Calculated properties

1. Ge2SbO6 (space group C2/c): DFT-r2SCAN E_f -1.5 eV atom⁻¹
2. monoclinic Mo3NbTa (space group C2/m): DFT-r2SCAN E_f -0.1 eV atom⁻¹
3. tetragonal Cr5Sb4 (space group I4/m): DFT-r2SCAN E_f 0.0 eV atom⁻¹
4. orthorhombic BiTi3 (space group Cmcm): DFT-r2SCAN E_f -0.2 eV atom⁻¹
5. InF3 (space group Pnma): DFT-r2SCAN E_f -2.8 eV atom⁻¹; vs experiment: InF3 (R-3c): formation enthalpy = -1189.9 kJ/mol, or -3.0831 eV/atom (298 K)
6. tetragonal Cr2GaPt9 (space group P4/mmm): DFT-r2SCAN E_f -0.4 eV atom⁻¹
7. orthorhombic As2CaPt5 (space group Immm): DFT-r2SCAN E_f -0.5 eV atom⁻¹
8. Y3RhCu2 (space group P4/mmm): DFT-r2SCAN E_f -0.4 eV atom⁻¹
9. monoclinic AgCl8Li2Ru (space group P2/m): DFT-r2SCAN E_f -1.1 eV atom⁻¹
10. hexagonal Au3Ga6Y2 (space group P-62m): DFT-r2SCAN E_f -0.6 eV atom⁻¹
11. Mg5Hf3 (space group P4/mmm): DFT-r2SCAN E_f 0.0 eV atom⁻¹
12. monoclinic Ca3F8K2 (space group C2/m): DFT-r2SCAN E_f -3.8 eV atom⁻¹